Computed values

HISS predicts that the neutral Ba vacancy in SnPd4Ba2Sb3 (space group P-4m2) (simulation box of 30 atoms) has an average DOS within approximately ±0.4 eV of the Fermi level of 0.420 states/eV per atom. mBEEF gives the neutral Hf vacancy in TaZr2HfN4 (space group P3m1) (simulation box of 32 atoms) an average DOS within approximately ±0.4 eV of the Fermi level of 0.232 states/eV per atom. HSE06 gives Cd at the Nb position in rhombohedral lithium metaniobate (space group R3c) (sublattice concentration 1/8) a lattice parameter a of 5.161 Å, a c of 14.11 Å, an avg. dopant–NN distance (6 neighbors) of 2.227 Å and a per-atom volume change ΔV/V_0 of 3.040 %. SevenNet-l3i5 (machine-learned potential) predicts that the (10-10) surface of Sc3RhCu2 (space group P-3m1) (3.9 Å film) has a specific surface energy of 1.1 J m-2. r2SCAN predicts that Zn at the Co position in CsCl-type cobalt monosilicide (space group Pm-3m) (sublattice concentration 1/16) has an average DOS within approximately ±0.4 eV of the Fermi level of 0.537 states/eV per atom, a spin polarization P close to the Fermi level of -58.90 %, a total magnetic moment per cell of 12.15 μ_B and a largest on-site spin moment of 0.924 μ_B. LDA predicts that the (11-20) surface of RbGaPH (space group P3m1) (7.9 Å film) has a calculated energy gap of 1.5 eV. TM gives a (11-20)-oriented GaInNAs surface (space group R3m) (9.3 Å thick film) an electron affinity of 4.5 eV. LDA gives Hf4ZrSe10 (space group C2/m) (remark: doubtful: the gap is so narrow that the bands may be inverted) a m_e* of 0.42 m_0. MACE-MPA-0 (machine-learned potential) gives S at the P position (site 1 of 2) in In2NP (space group P3m1) (sublattice concentration 1/8) a substitution energy E_sub of -0.8 eV. optPBE-vdW predicts that In at the Ge position (site 4 of 8) in SnGe8C (space group Cm) (sublattice concentration 1/24) has an average DOS within approximately ±0.4 eV of the Fermi level of 0.156 states/eV per atom. r²SCAN+SOC predicts that the neutral In vacancy (site 1 of 2) in In4CuAg (space group Cccm) (simulation box of 36 atoms) (remark: doubtful) has an average DOS within approximately ±0.4 eV of the Fermi level of 0.345 states/eV per atom. r²SCAN+rVV10 gives a 2D form of IrMnCl6 (space group C2) (1L) a mean nearest-neighbor separation of 2.341 Å, a distance between the outermost atomic planes of 2.823 Å, a lattice parameter a of 6.069 Å and a unit-cell parameter b of 10.34 Å. r²SCAN+D3(BJ) predicts that Mo2TaSeS5 (space group Cm) has an average bond length from Se to its 3 closest atoms of 2.519 Å and an average bond length from S to its 3 closest atoms of 2.425 Å. DD-r²SCANH gives B2TeSeS2 (space group P-1) a calculated energy gap of 3.0 eV. TM predicts that the (11-20) surface of La2GaAl2Ge (space group P-6m2) (8.6 Å film) has a calculated energy gap of 0.0 eV. r²SCAN+rVV10 gives Co3Ti2Si (space group P63/mmc) (remark: doubtful: it includes the strain energy of another functional's geometry) a ΔE_f of -0.5 eV/atom. PBEsol predicts that Au substituting for Ag in Pd2AgSe4 (space group I41/amd) (1 in 4) has an average DOS within approximately ±0.4 eV of the Fermi level of 0.471 states/eV per atom. optPBE-vdW gives the neutral Pd vacancy in PdRhCa2N (space group P4/mmm) (40-atom cell, chemical potentials of the pure elements) (remark: doubtful: it includes the strain energy of another functional's geometry) a formation enthalpy of 0.8 eV. As measured, undoped ZrSe3 (ZrSe3 type, P21/m) has an optical gap of 1.25 eV. HSE06 predicts that Fe at the Zr position in zirconium triselenide (space group P21/m) (sublattice concentration 1/8) has a calculated largest gap near E_F of 0.491 eV, a calculated HOMO-LUMO gap of 0.491 eV, a total magnetic moment per cell of 4 μ_B and a largest on-site spin moment of 3.667 μ_B. PBEsol predicts that Sn at the Pt position in Cu3Au-type Pt3V (sublattice concentration 1/24) has a substitution energy E_sub of 0.6 eV. PBEsol gives O at the N position (next to 4 Ga) in Ga2In3N5 (space group I-4m2) (sublattice concentration 1/25) a substitution energy E_sub of -2.1 eV. BEEF-vdW gives Pb at the Ga position (site 1 of 3) in Ga8PdMg2 (space group Cmmm) (sublattice concentration 1/24) (remark: doubtful: it includes the strain energy of another functional's geometry) a substitution energy E_sub of 0.5 eV. HSE06 predicts that a (0001)-oriented Cd3Gd surface (space group P63/mmc) (7.4 Å thick film) (remark: doubtful: it includes the strain energy of another functional's geometry) has a specific surface energy of 0.8 J m-2. HSE06 gives Ti5In2Bi (space group I4/mmm) an average DOS within approximately ±0.4 eV of the Fermi level of 0.584 states/eV per atom. MACE-MPA-0 (machine-learned potential) gives Ni8Pd2CoMn (space group I4mm) a polycrystalline shear wave velocity of 3.046 km/s and a θ_D from elastic constants of 443.4 K. PBEsol predicts that Ba3AsClBr2 (space group P4/mmm) has a calculated energy gap of 0.7 eV. r2SCAN predicts that a neutral P vacancy (next to 4 In) in In3GaP3As (space group P3m1) (32-atom cell) has a mean outward displacement of first-shell atoms from the defect site of -0.207 Å and a maximum atomic displacement in the host lattice of 0.650 Å. HSE12s gives a (110)-oriented GaAg2PdF6 surface (space group P-1) (9.7 Å thick film) (remark: doubtful: it includes the strain energy of another functional's geometry) a specific surface energy of 0.1 J m-2. HSEsol predicts that a (110)-oriented Ir2Si surface (space group Fm-3m) (11.9 Å thick film) has a calculated energy gap of 0.0 eV. PBEsol gives NiPdF2 (space group R-3m) a net magnetic moment μ of 0.4 μB/atom. optPBE-vdW gives Te at the S position (site 7 of 7) in Pb5Mg3S7Se (space group Cm) (sublattice concentration 1/21) (remark: doubtful: it includes the strain energy of another functional's geometry) a substitution energy E_sub of 1.1 eV. PBEsol gives N at the S position (site 2 of 4) in a sheet of Mo3TaS4Se4 (sublattice concentration 1/12) (remark: doubtful) an electron work function of 5.4 eV.